Calculations on ZnHgSeTe (space group R3m) with MACE-MPA-0+D3(BJ) (machine-learned potential) yield an atomic volume of 28.9 Å³ per atom.
With GGA-PBE, we obtain for WVSTe3 (space group P3m1) a magnetic moment per atom of 0.16 μB per atom.
With GGA-PBE, we obtain for TaGeSi (space group I4mm) (uniaxial strain ε = +1% along [110]) an a-axis lattice constant of 3.361 angstrom, a unit cell dimension c of 8.367 angstrom, a crystal density of 9.898 g/cc, a nearest-neighbor distance averaged over all atoms of 2.733 angstrom, a shortest center-to-vertex distance in the Si coordination polyhedron of 2.721 angstrom and a distance from silicon to the furthest atom in its first coordination sphere of 2.837 angstrom.
Calculations on MgIn2TiN4 (space group P-6m2) with GGA-PBEsol yield an a-axis lattice constant of 3.520 angstrom, a unit cell dimension c of 9.831 angstrom, a crystal density of 5.633 g/cc and a nearest-neighbor distance averaged over all atoms of 2.070 angstrom.